First-principles data

* antifluorite Mg2Pb(111), 8.0 Å thick film: r²SCAN (remark: doubtful: it includes the strain energy of another functional's geometry) γ_surf 0.46 J m-2
* orthorhombic Hf2MgO5(001) (space group Cmcm), 10.5 Å thick film: HSEsol ionization potential 6.61 eV
* monoclinic MgO6Sn5 (space group Pm), ultrathin sheet, 1 layer thick: PBE+D3(BJ) average nearest-neighbor distance 2.150 Å, thickness between the outermost atoms 2.557 Å, a 3.725 Å, b-axis lattice constant 11.82 Å
* hexagonal GeLiTl(10-10) (space group P6_3mc), 11.7 Å thick film: PBEsol average nearest-neighbor distance 2.726 Å, film thickness t from the outermost nuclear positions 9.731 Å, shortest interatomic distance 2.502 Å
* cubic C6Cs2IrLiN6 (space group Fm-3m), rubidium-for-cesium substitution, substituted fraction x = 1/4: PBEsol a 10.68 Å, average distance from the impurity site to the 24 nearest atoms 3.817 Å, change in cell volume per atom -0.187 %
* rocksalt NTi(110), 8.9 Å thick film: PW91 work function φ 2.77 eV [experimental value: NTi (Fm-3m): work function 4.6 eV]
* rhombohedral HgSTeZn (space group R3m): MACE-MPA-0 (machine-learned potential) volume 28.3 Å³ per atom
* cubic O3SrTi, neutral oxygen vacancy defect, 40-atom supercell, referenced to the pure elements: MACE-MPA-0+D3(BJ) (machine-learned potential) formation energy E_f 5.13 eV
* monoclinic O8ScTa2Y (space group P2): PBEsol a 4.958 Å, b-axis lattice constant 5.642 Å, length of lattice vector c 5.173 Å, mass density 7.171 g/cm^3, average nearest-neighbor distance 1.964 Å, conventional unit-cell parameter β 93.48 degrees
* GaSe, ultrathin sheet: PBEsol a 3.752 Å, thickness between the outermost atoms 4.809 Å
* CdI2-type PdTe2, chlorine-for-tellurium substitution, biaxial ε∥ = +0.8% on (0001), doping level 1/18: PBEsol (remark: doubtful) average distance from the impurity site to the 3 nearest atoms 2.683 Å
* MnBi2Se2Te2 (space group R-3m): PBE+D3(BJ) maximum local spin moment 4.270 μ_B
* CoP (space group Pnma), (001) surface, 13.7 Å film: MACE-MPA-0 (machine-learned potential) γ_surf 1.63 J m-2
* TaMoS4 (space group P-6m2), P substituting for S (next to 3 Mo), 1 in 36: PET-OMAD-S (machine-learned potential) (remark: doubtful: it includes the strain energy of another functional's geometry) substitutional energy 1.35 eV
* monoclinic AlInN4Sc2 (space group P2/m), titanium-for-aluminum substitution, substituted fraction x = 1/4: optB88-vdW (remark: doubtful: it includes the strain energy of another functional's geometry) substitutional energy -0.92 eV
* L12 AuCu3 (space group Pm-3m), neutral Au vacancy, 32-atom cell: PBEsol average nearest-neighbor outward relaxation at the defect site -0.070 Å, maximum change in position of a host atom 0.070 Å
* orthorhombic HfO6Pb2Zr (space group Imm2): MACE-MPA-0 (machine-learned potential) maximum zone-centre vibrational frequency of the computational cell 761.4 cm^-1
* hcp Cd(0001), 13.2 Å thick film: RPBE calculated band gap 0.00 eV [experimental value: bulk Cd (P63/mmc): band gap 0 eV (a metal, no gap)]
* trigonal O2Sn(10-10) (space group P3_121), 10.6 Å thick film: r²SCAN electron affinity χ 6.29 eV [experimental value: O2Sn (P42/mnm): electron affinity 4.8 eV]
* trigonal Ba3NbO9Ti2 (space group P-3m1): r²SCAN density of states N(E) averaged over approximately EF ± 0.4 eV 0.200 states/eV per atom
* orthorhombic ordered In0.75Ga0.25Sb (space group Amm2): MACE-MPA-0 (machine-learned potential) Hill-averaged shear modulus GH 18.94 GPa, E_VRH 49.52 GPa, Poisson's ratio (Hill) 0.307, Vickers hardness (empirical model) 2.860 GPa, longitudinal wave velocity of the polycrystalline aggregate 3.542 km s⁻¹, transverse acoustic velocity vT in polycrystalline form 1.869 km s⁻¹
* trigonal HfN3Zr2 (space group P-3m1): PBEsol calculated band gap 0.00 eV
* clausthalite (PbSe), (001) slab, 12.4 Å thick film: PBE electron affinity χ 3.59 eV [experimental value: PbSe (Fm-3m): electron affinity 4.2 eV]
* 2H-S2Sn (space group P-3m1), ultrathin sheet, number of layers: 2: PBE+D3(BJ) electron affinity χ 5.23 eV [experimental value: S2Sn (P-3m1): electron affinity 4.2 eV]
* monoclinic Al2C3Zr5 (space group C2/m), neutral carbon-on-aluminum antisite defect, 30-atom supercell, referenced to the pure elements: PBE (remark: doubtful: it includes the strain energy of another functional's geometry) formation energy E_f 3.06 eV
* AgO, (101) thin film, thickness: approx. 8 Å: PBEsol a 3.227 Å, b-axis lattice constant 6.357 Å, average nearest-neighbor distance 2.044 Å, thickness between the outermost atoms 6.577 Å
* cubic MgO(110) (space group Fm-3m), 6.0 Å thick film: MS2 (remark: doubtful: it includes the strain energy of another functional's geometry) γ_surf 2.34 J m-2 [experimental value: MgO (Fm-3m): mean surface energy 1.2 J/m² (approximate)]
* Hf2ZrTi2N5 (space group C2/m), Nb substituting for Ti, 1 in 6: r²SCAN substitutional energy 1.34 eV
* tetragonal ordered Mg0.5Zn0.5O (space group I4_1/amd): r²SCAN a 4.228 Å, length of lattice vector c 8.516 Å
* trigonal S6SnTaV (space group P312), ultrathin sheet, 1 layer thick: r²SCAN magnetization M 0.22 Bohr magnetons per atom
* tetragonal ordered CoGa0.5Al0.5(110) (space group P4/mmm), 8.0 Å thick film: PBEsol γ_surf 2.07 J m-2
* monoclinic AlSe (space group C2/m), neutral aluminum vacancy defect, 36-atom supercell, Se-rich conditions: rev-vdW-DF2 formation energy E_f 1.36 eV